{"compound": "W", "space_group": "Im-3m", "system": "I interstitial defect (I(i)), in equilibrium with HI and H2 at 1 bar each, compound phases excluded", "method": "r2SCAN", "remark": "not checked against measurements; the small cell strains the interstitial, raising its energy", "common logarithm of the equilibrium I-to-host atom ratio in solid solution at 100 °C": -205.5, "common logarithm of the equilibrium I-to-host atom ratio in solid solution at 400 °C": -116.1, "common logarithm of the equilibrium I-to-host atom ratio in solid solution at 800 °C": -74.6}
{"compound": "CuAl2", "space_group": "I4/mcm", "system": "interstitial I, under 1 bar of I2, if no compound forms", "method": "RPBE on rescaled r²SCAN geometries", "remark": "not checked against measurements; the small cell strains the interstitial, raising its energy", "common logarithm of the equilibrium I-to-host atom ratio in solid solution at 100 °C": -58.5, "common logarithm of the equilibrium I-to-host atom ratio in solid solution at 400 °C": -34.3, "common logarithm of the equilibrium I-to-host atom ratio in solid solution at 800 °C": -23.0}
{"compound": "cubic Cu (copper)", "space_group": "Fm3̄m, no. 225", "system": "I–vacancy complex, equilibrium vacancies, 1 bar I2, compound formation excluded", "method": "r²SCAN+rVV10 on rescaled r²SCAN geometries", "remark": "not checked against measurements", "common logarithm of the equilibrium I-to-host atom ratio in solid solution at 100 °C": -43.2, "common logarithm of the equilibrium I-to-host atom ratio in solid solution at 400 °C": -26.0, "common logarithm of the equilibrium I-to-host atom ratio in solid solution at 800 °C": -18.0}
{"compound": "Al3Sc", "space_group": "Pm-3m", "system": "I interstitial defect (I(i)), I pushes one Al aside and takes its lattice position, HI/H2 atmosphere at 1 bar of each gas, barring compound formation", "method": "r²SCAN+rVV10 on rescaled r²SCAN geometries", "remark": "not checked against measurements; the small cell strains the interstitial, raising its energy", "common logarithm of the equilibrium I-to-host atom ratio in solid solution at 100 °C": -78.6, "common logarithm of the equilibrium I-to-host atom ratio in solid solution at 400 °C": -45.7, "common logarithm of the equilibrium I-to-host atom ratio in solid solution at 800 °C": -30.4}